Computed values

We ran RPBE//rev-vdW-DF2 on the reaction CH3CHC(O)CCHC* + O* → CH2CHC(O)CCHC* + OH* on Mo(110) and found that its activation barrier from the separately adsorbed reactants is 1.47 eV.
When the reaction PhEt* + O* → cyclo[C(CH2CH2)CHCHCHCHCH]* + OH* on Ru(10-15) (PhEt: ethylbenzene) is calculated with RPBE//rev-vdW-DF2, the activation barrier from the separately adsorbed reactants is 1.66 eV.